[r2SCAN] SrGaGe (P63/mmc): Sr root mean square displacement (1D RMSD) at 298 K = 0.099 Å, Ga root mean square displacement (1D RMSD) at 298 K = 0.110 Å, Ge root mean square displacement (1D RMSD) at 298 K = 0.096 Å
[r2SCAN+U] SrNiPuO6 (C2/c): Sr root mean square displacement (1D RMSD) at 298 K = 0.091 Å, Ni root mean square displacement (1D RMSD) at 298 K = 0.078 Å, Pu root mean square displacement (1D RMSD) at 298 K = 0.070 Å, O root mean square displacement (1D RMSD) at 298 K = 0.099 Å
[r2SCAN] orthorhombic CuPSe (Pnma, no. 62): Cu root mean square displacement (1D RMSD) at 298 K = 0.110 Å, P root mean square displacement (1D RMSD) at 298 K = 0.090 Å, Se root mean square displacement (1D RMSD) at 298 K = 0.093 Å
[r2SCAN] cubic PtBaSi (P213, no. 198): Ba root mean square displacement (1D RMSD) at 298 K = 0.096 Å, Pt root mean square displacement (1D RMSD) at 298 K = 0.084 Å, Si root mean square displacement (1D RMSD) at 298 K = 0.088 Å